First-principles data

Q: What does r²SCAN+rVV10 give for tetrakis(dimethylamido)zirconium adsorbed on a full inhibitor layer of butanethiol (bound by BuSH → C4H9S* + ½ H2; 5.6 per nm²) on bare TiN(100) (1.78 nm² cell) (remark: the reference layer relaxed to a lower form)?
A: The shortest H(molecule)–H(inhibitor) distance is 2.24 Å, the vertical position of the precursor's Zr atom relative to the topmost non-hydrogen atom of the unperturbed layer, positive above is 4.1 Å and the adsorbate net charge from Bader analysis is 0.01 e.

Q: What does r²SCAN+rVV10 give for (cyclopentadienyl)tris(dimethylamido)hafnium adsorbed on a full inhibitor layer of bis(dimethylamino)dimethylsilane (bound by SiMe2(NMe2)2 → SiC6H17N2* + ½ H2; 1.9 per nm²) on bare (0001) face of ruthenium (simulation cell cross-section 1.57 nm²)?
A: The shortest H(molecule)–H(inhibitor) distance is 2.16 Å, the vertical position of the precursor's Hf atom relative to the topmost non-hydrogen atom of the unperturbed layer, positive above is 2.2 Å and the adsorbate net charge from Bader analysis is 0.00 e.

Q: What does r²SCAN+rVV10 give for bis(ethylbenzene)molybdenum adsorbed on a full inhibitor layer of trimethoxy(propyl)silane (bound by Si(nPr)(OMe)3 → SiC5H13O2* + CH2O* + ½ H2; 2.0 per nm²) on bare (110) face of molybdenum (simulation cell cross-section 1.54 nm²)?
A: The shortest H(molecule)–H(inhibitor) distance is 2.14 Å, the vertical position of the precursor's Mo atom relative to the topmost non-hydrogen atom of the unperturbed layer, positive above is 1.7 Å and the adsorbate net charge from Bader analysis is 0.04 e.

Task: estimate the r²SCAN+rVV10 result for bis(ethylbenzene)molybdenum adsorbed on a full inhibitor layer of butylphosphonic acid (bound by BuPO3H2 + OH* → PC4H10O3* + H2O; 5.4 per nm²), less one molecule per cell, on amorphous Al2O3 surface with an OH density of 7.2 nm⁻² (simulation cell cross-section 1.11 nm²) (remark: crowded by its periodic images; one patch of a glass that a learned potential made; the reference layer relaxed to a lower form; the slab has a lower form).
Answer: shortest H(molecule)–H(inhibitor) distance 2.14 Å, vertical position of the precursor's Mo atom relative to the topmost non-hydrogen atom of the unperturbed layer, positive above 0.0 Å and adsorbate net charge from Bader analysis 0.03 e

Task: estimate the r²SCAN+rVV10 result for tetrakis(dimethylamido)hafnium adsorbed on a full inhibitor layer of acetic acid (bound by AcOH → C2H3O2* + ½ H2; 6.7 per nm²) on bare Cu(111) (1.48 nm² cell).
Answer: shortest H(molecule)–H(inhibitor) distance 2.24 Å, vertical position of the precursor's Hf atom relative to the topmost non-hydrogen atom of the unperturbed layer, positive above 3.9 Å and adsorbate net charge from Bader analysis 0.01 e

Task: estimate the r²SCAN+rVV10 result for methoxo(methyl)bis(methylcyclopentadienyl)hafnium adsorbed on a full inhibitor layer of 3-hexyne (bound by hexyne → C6H9* + ½ H2; 3.4 per nm²), less one molecule per cell, on bare (110) face of tungsten (simulation cell cross-section 1.48 nm²).
Answer: shortest H(molecule)–H(inhibitor) distance 2.17 Å, vertical position of the precursor's Hf atom relative to the topmost non-hydrogen atom of the unperturbed layer, positive above 2.8 Å and adsorbate net charge from Bader analysis -0.03 e

Task: estimate the r²SCAN+rVV10 result for (cyclopentadienyl)tris(dimethylamido)hafnium adsorbed on a full inhibitor layer of acetylacetone (enol) (bound by Hacac + OH* → C5H7O2* + H2O; 3.3 per nm²) on amorphous HfO2 with 6.7 OH per nm² (1.19 nm² cell) (remark: one patch of a glass that a learned potential made).
Answer: shortest H(molecule)–H(inhibitor) distance 2.18 Å, vertical position of the precursor's Hf atom relative to the topmost non-hydrogen atom of the unperturbed layer, positive above 2.4 Å and adsorbate net charge from Bader analysis -0.01 e